Calculated properties

α-MoTe2, +1.5% strain along the [11-20] axis, no transverse cell relaxation
functional: r2SCAN+rVV10
avg. NN distance rNN: 2.723 Å
d_min(Te–first shell): 2.723 Å
longest Te bond length in the first coordination shell: 2.733 Å

trigonal In2PSb [No. 156], constrained to the In2AsSb lattice
functional: r2SCAN
avg. NN distance rNN: 2.675 Å
average distance from the P site to its 4 nearest neighbors: 2.671 Å

orthorhombic W2S3Te [No. 26], -3.6% strain along the [100] axis, no transverse cell relaxation
functional: PBE+D3(BJ)
avg. NN distance rNN: 2.447 Å
d_min(S–first shell): 2.390 Å
longest S bond length in the first coordination shell: 2.421 Å

orthorhombic W2GeSi3 [No. 38], -2.25% biaxial strain in (001), no Poisson relaxation
functional: PBEsol
avg. NN distance rNN: 2.577 Å
d_min(Si–first shell): 2.565 Å
longest Si bond length in the first coordination shell: 2.694 Å